Simulation summary

r²SCAN molecular dynamics gives one impact of a neutral 25 eV Ne atom on fluorinated monoclinic HfO2(-111) with 18.3 × 10¹⁴ F atoms/cm² (incident along the normal, aimed at a point 0.1 Å from the highest Hf atom, on a line that passes 0.54 Å from F 1.8 Å above the top and 0.10 Å from Hf at the top, slab at 0 K, depths below the host's highest atom, negative above it) (remark: one trajectory, not a mean) a kinetic energy (KE) of the substrate atoms at a simulation time of 33.5 fs of 10.33 eV, a kinetic energy (KE) of the substrate atoms at a simulation time of 43 fs of 13.43 eV, a kinetic energy (KE) of the substrate atoms at a simulation time of 62.9 fs of 9.76 eV, a kinetic energy (KE) of the substrate atoms at a simulation time of 92.2 fs of 7.85 eV, a kinetic energy (KE) of the substrate atoms at a simulation time of 121.9 fs of 7.90 eV and a kinetic energy (KE) of the substrate atoms at a simulation time of 141.5 fs of 6.97 eV.
r²SCAN molecular dynamics predicts that one impact of a neutral 15 eV Ar atom on initially bare Si(100), with buckled dimers (p(2×2)), after adding 10.2 Cl per nm² (incident along the normal, aimed at a point 0.1 Å from the highest Si atom, on a line that passes 1.85 Å from Cl 1.0 Å above the top and 0.10 Å from Si at the top, slab at 0 K, depths below the host's highest atom, negative above it) (remark: one trajectory, not a mean) has a kinetic energy (KE) of the substrate atoms at a simulation time of 70.7 fs of 5.32 eV, a kinetic energy (KE) of the substrate atoms at a simulation time of 94.7 fs of 4.99 eV, a kinetic energy (KE) of the substrate atoms at a simulation time of 118.7 fs of 5.92 eV, a kinetic energy (KE) of the substrate atoms at a simulation time of 160.7 fs of 4.80 eV and a kinetic energy (KE) of the substrate atoms at a simulation time of 496.7 fs of 2.92 eV.